SiC (silicon carbide) [F-43m, No. 216], C vacancy at the Si-core 90° Shockley partial, Burgers vector 1/6⟨112⟩, line along ⟨110⟩, glide plane (111), core structure: glide set, with the double-period reconstruction, one defect per 12.3 Å of line by r2SCAN (remark: this method missed its lab check in Si) -> segregation energy to the dislocation for charge state +2, sign chosen so that positive means attraction 1.37 eV, segregation energy to the dislocation for charge state +1, sign chosen so that positive means attraction 1.99 eV, segregation energy to the dislocation for charge state 0, sign chosen so that positive means attraction 2.60 eV